At the r2SCAN meta-GGA level, the (210) surface of Mo2P (Pnma) shows a work function of 4.65 eV.